Q: What does RPBE give for monoclinic Ti2Cl3I3 (Pm) (remark: doubtful)?
A: The density of states within about 0.2 eV of the Fermi energy is 0.465 states/eV per atom.

Q: What does r2SCAN meta-GGA give for orthorhombic AgInCuSn (Pmn2_1) (under +3.6% shear between [100] and [010])?
A: The density of states within about 0.2 eV of the Fermi energy is 0.347 states/eV per atom, the strain energy is 2.194 meV atom⁻¹ and the shear stress is 0.846 GPa.

Q: What does DFT (PBEsol) give for orthorhombic AgCu2Sn (Amm2) ((100) biaxial strain, ε = +0.75%)?
A: The density of states within about 0.2 eV of the Fermi energy is 0.260 states/eV per atom and the strain energy is 0.525 meV atom⁻¹.

Q: What does SCAN give for tetragonal TaRuCo2 (P4/mmm)?
A: The density of states within about 0.2 eV of the Fermi energy is 0.869 states/eV per atom and the average vF is 3.408 10⁵ m/s.

Q: What does DFT (PBEsol) give for cubic Ni2P (Fm-3m)?
A: The density of states within about 0.2 eV of the Fermi energy is 0.790 states/eV per atom, the average vF is 4.648 10⁵ m/s, the ħω_p (directional average) is 6.763 eV and the mean ρ0 × λ over crystal directions is 5.745 10⁻¹⁶ Ω m².

Task: estimate the AM05 result for CoCu (P63/mmc) (+1.5% biaxial strain in the (0001) plane, other dimensions held).
Answer: density of states within about 0.2 eV of the Fermi energy 1.041 states/eV per atom, average vF 3.048 10⁵ m/s, spin polarization near the Fermi level -66.94 % and maximum local spin moment 1.546 μB

Task: estimate the PBE+D4 result for orthorhombic Al3N2As (Imm2).
Answer: density of states within about 0.2 eV of the Fermi energy 0.141 states/eV per atom

Q: What does optB86b-vdW give for orthorhombic Au2AgSn (Amm2)?
A: The density of states within about 0.2 eV of the Fermi energy is 0.291 states/eV per atom.